[r²SCAN+rVV10] monoclinic (P21/c) HfO2 with In on 6.25% of the cation sites and compensating vacancies on 1.56% of the O sites, clamped to the polar phase's (001) plane at +2% biaxial strain, in its own lowest orientation, one quasi-random Hf30In2O63 cell: mass density ρ = 9.898 g/cm3, effective polar optical phonon frequency = 343 cm⁻¹
[HSE06+D3(BJ)//r²SCAN+rVV10] single Ta adatom on α-cristobalite SiO2(101) with 4.9 single silanols per nm², unreacted with the surface (remark: the same calculation in r2SCAN+rVV10 missed its lab check; rests on an intact structure that is metastable against reacting with the surface): single-atom adsorption strength relative to the gas-phase atom (higher = more strongly bound) = 1.15 eV
[LAK on r²SCAN geometries] amorphous In-Ga-Zn-O (In:Ga:Zn = 1:3:2), O atom (bonded to 1 Ga and 3 Zn; 3.62 Å from the defect) at an O vacancy holding one H (charge -1; as H on metal; the missing O was bonded to 1 In, 1 Ga and 2 Zn; nearest metals Ga at 1.5 Å, Zn at 1.9 Å, Zn at 2.6 Å, In at 2.7 Å and Ga at 3.6 Å) (remark: such values missed their lab check; a learned potential made the glass; it may ionize in a larger cell; metals trap two of the electrons, and in HSE06 such forms are almost never as stable as charge +1; the sign means little, as η is near 1): ¹⁷O quadrupolar coupling constant C_Q = -1.99 MHz
[r²SCAN+rVV10] W(110) (clean surface), (cyclopentadienyl)tris(dimethylamido)hafnium adsorbed on a full inhibitor layer of trimethoxy(phenyl)silane (bound by SiPh(OMe)3 → SiC9H13O3* + ½ H2; 1.3 per nm²), less one molecule per cell,, 1.48 nm² supercell (remark: not checked against measurements): energy of molecular adsorption, with negative values meaning bound = -1.80 eV
[HSE06] m-ZrO2, V_O, charge +1, spin 1/2, on the O site with 3 Zr at a mean 2.09 Å, about C1 symmetry, nucleus: O with 3 Zr at 2.06 to 2.12 Å, 3.63 Å from the atom with the most spin: p-projected spin magnetization within the atom's PAW sphere = 0.012 electrons
[r²SCAN] β-Si3N4 (P63/m), C on Si's site next to C on Si's site, charge +1, Cs symmetry, local vibrational mode: the highest of 5, mainly a stretch of N-C: vibrational frequency in the harmonic approximation = 1303 cm⁻¹, ω_harm (both defect ¹²C → ¹³C) = 1272 cm⁻¹, harmonic wavenumber after ¹⁴N → ¹⁵N isotope substitution at an N site 1.37 Å from the defect C atom = 1292 cm⁻¹
[rev-vdW-DF2//r²SCAN+rVV10] chlorine-covered silicon (110) surface, reaction SiH2(g) + Cl* → SiH2Cl* (insertion in a surface bond) at a surface Si atom, 1.25 nm² surface cell (remark: not checked against measurements; a structure isn't fully relaxed; includes the strain of a crowded layer): adsorption energy of the reactant before it reacts (negative values mean binding) = -0.49 eV, energy change on going from the separated reactants to the product = -2.55 eV
[r²SCAN] 2H-AlN, V_N-V_Al complex, charge -2, atom: N with 3 Al at 1.78 to 1.80 Å, 2.1 Å from the defect (remark: the vacancy's electrons may be shared out unevenly): ground-state Bader charge of N = -2.32 e, shift in the QTAIM atomic charge of N from its value in the defect-free crystal = 0.08 e